DFT results

formula & space group & system & method & remark & result \\
\hline
Mg2YAu & Cmcm & - & optB86b-vdW & doubtful: it includes the strain energy of another functional's geometry & energy of formation -0.52 eV/atom \\
stannite-type CZGeSe & - & gallium at the germanium position, on 1 of 4 sublattice sites & HSE & doubtful: it includes the strain energy of another functional's geometry & substitution energy -0.46 eV \\
Ta2RuFe3 & P63/mmc & neutral Fe vacancy, 36-atom cell & r²SCAN & - & density of states within about 0.4 eV of the Fermi level 0.976 states/eV per atom; spin polarisation near the Fermi level 3.35 %; net spin moment of the cell 39.26 μB; largest spin moment on one atom 2.621 μB \\
Ca2Pd3AuSi4 & P-4m2 & copper at the gold position, on 1 of 4 sublattice sites & r²SCAN+SOC & - & substitution energy 0.28 eV \\
triniobium octabromide & - & neutral bromine vacancy (site 2 of 4) in a sheet, supercell size: 33 atoms & rev-vdW-DF2 & doubtful & work function 4.59 eV \\
KPdH(100) surface & Cmcm & 8.2-Å-thick slab & HISS+SOC & - & calculated smallest direct gap 1.753 eV \\
TaWSSe3 & P-6m2 & niobium at the tantalum position, on 1 of 6 sublattice sites & DFT-LDA & - & density of states within about 0.4 eV of the Fermi level 0.398 states/eV per atom \\
H2InPO5(001) surface & P-1 & 13.0-Å-thick slab & GGA-PBEsol & - & ionization energy 7.38 eV \\
TiCoAl & Cmcm & neutral titanium vacancy, supercell size: 36 atoms & GGA-PBEsol & - & density of states within about 0.4 eV of the Fermi level 0.842 states/eV per atom \\
Ga3Al3AsSb5 & P3m1 & neutral gallium antisite on the antimony site (site 1 of 5), supercell size: 36 atoms & GGA-PBEsol & doubtful: the moment doesn't fit the electron count, so bands are partly filled on this k-mesh & net spin moment of the cell 0.861 μB; largest spin moment on one atom 0.068 μB \\
TiIrZn2 & F-43m & tantalum at the titanium position, on 1 of 8 sublattice sites & HSE & - & substitution energy 0.54 eV \\
Sc3FeIn3Ge2(10-10) surface & P-62m & 6.1-Å-thick slab & DFT-LDA & doubtful: it includes the strain energy of another functional's geometry & surface energy 1.25 J/m2 \\
Hf2Au3(100) surface & P4/nmm & 5.3-Å-thick slab & r²SCAN & - & density of states within about 0.2 eV of the Fermi level 0.691 states/eV per atom \\
InAlAsSb(11-20) surface & P3m1 & 6.5-Å-thick slab & WC & doubtful: it includes the strain energy of another functional's geometry & surface energy 0.52 J/m2 \\
SrGeN2 & I-42d & - & HSE & - & calculated band gap 4.03 eV \\
YSc3Pt4Ag4 & Cm & - & HSE & - & energy of formation -0.86 eV/atom \\